{"formula": "alpha-lithium oxide(111) surface", "case": "film thickness 10.5 Å", "xc": "DFT (PBEsol)", "electron affinity [eV]": 0.91}
{"formula": "ZrO₂ (zirconia)", "sg": "P4₂/nmc, No. 137", "case": "(100) surface plane, film thickness 5.4 Å", "experiment": "ZrO2 (phase not stated): electron affinity 2.5 eV", "xc": "DFT (PBE)", "electron affinity [eV]": 2.31}
{"formula": "wurtzite lithium chloride(112̄0) surface", "case": "film thickness 5.9 Å", "xc": "HSE06+D3(BJ)", "electron affinity [eV]": 1.40}
{"formula": "Bi₂Se₃ (bismuth selenide)", "case": "ultrathin sheet", "xc": "hybrid DFT (HSE06)", "electron affinity [eV]": 4.88}
{"formula": "Ge4 S1 Se1 Te2", "sg": "Pm, No. 6", "case": "ultrathin sheet, 1 layer thick", "xc": "DFT (LDA)", "electron affinity [eV]": 3.98}
{"formula": "Al3 As2 Sb1(100) surface", "sg": "Imm2, No. 44", "case": "film thickness 10.3 Å", "xc": "TPSS", "electron affinity [eV]": 4.51}
{"formula": "HfSiO4", "sg": "F-43m", "case": "(110) surface, 8.7 Å film", "xc": "vdW-DF-cx", "electron affinity [eV]": 4.85}
{"formula": "Al3 As2 P1(112̄0) surface", "sg": "P3m1, No. 156", "case": "film thickness 4.0 Å", "xc": "hybrid DFT (HSE06)", "electron affinity [eV]": 3.46}